| formula | space group | case | theory | remark | energy relative to the P2 ordering [meV/atom] |
|---|---|---|---|---|---|
| ZrHfSiO6 | P2221 | P2221 order with 0% unlike pairs | HSE | doubtful: it includes the strain energy of another functional's geometry | 0.098 |
| TaNbMoSi6 | P2221 | P2221 order with 100% unlike pairs | LAK | doubtful: it includes the strain energy of another functional's geometry | 0.826 |